DFT results

K2GaF5 [C2/m] by r2SCAN → hole mass (along b) 3.1 m_e, hole mass (at 12° from the normal to the ab plane) 42 m_e
W3Al4Ge2 [C2, no. 5] by r2SCAN (remark: metallic, and in good metals electrons carry most of the heat) → bulk over shear modulus 1.69, longitudinal sound speed 5.75 km/s, transverse sound speed 3.31 km/s, mean sound speed 3.67 km/s, Debye temperature 444 K, minimum lattice thermal conductivity 1.1 W/(m K)
Y3Mg3RhPtCu [P-6, no. 174] by r2SCAN → permittivity at 633 nm (ε1) -7.4, permittivity at 633 nm (ε2) 18
BaRu2BP [I4mm, no. 107] by r2SCAN → plasma frequency 2.69 eV, rms Fermi velocity 5.19 ×10⁵ m/s, resistivity times mean free path 35.7 ×10⁻¹⁶ Ω m², lowest plasma frequency 2.08 eV, highest plasma frequency 2.95 eV, resistivity times mean free path along best axis 29.8 ×10⁻¹⁶ Ω m²
MgNi10P3 [Fm-3m, no. 225] by r2SCAN → field gradient Vzz (Mg) 0.00 ×10²¹ V/m², field gradient Vzz (P) 0.71 ×10²¹ V/m², field gradient's asymmetry (P) 0.00
HfCd2In [P4/mmm, no. 123] by r2SCAN → field gradient Vzz (In) 17.1 ×10²¹ V/m², field gradient's asymmetry (In) 0.00, quadrupole coupling size (In) 318 MHz, highest NQR line (In) 53.1 MHz
Cu2HgSiTe2S2 [C2, no. 5] by GW (G0W0@r2SCAN) → quasiparticle weight at valence top 0.70, quasiparticle weight at conduction bottom 0.74
Mo2IrPd [Pmm2, no. 25] by r2SCAN → states at the Fermi level per eV per atom of its element (Mo 4d) 0.75, states at the Fermi level per eV per atom of its element (Ir 5d) 0.37, states at the Fermi level per eV per atom of its element (Pd 4d) 0.38
Ti4Sn2CO [P-3m1] by r2SCAN → states at the Fermi level per eV per atom of its element (Ti 3d) 0.98, states at the Fermi level per eV per atom of its element (Sn 5s) 0.038, states at the Fermi level per eV per atom of its element (Sn 5p) 0.22, states at the Fermi level per eV per atom of its element (C 2p) 0.065, states at the Fermi level per eV per atom of its element (O 2p) 0.12
YPd7Sn2 [I4/mmm, no. 139] by r2SCAN → colour CIELAB (L*) 80, colour CIELAB (a*) 2, colour CIELAB (b*) 3, colour CIELAB (C*) 4
La6RhIr2 [C2/c] by r2SCAN → nearest neighbours (La–Ir) 2.79 Å, nearest neighbours (La–Rh) 2.79 Å
AgAu2SnTe4 [I-42m, no. 121] by r2SCAN+rVV10 → states at Fermi level with spin-orbit coupling 0.44 per eV per atom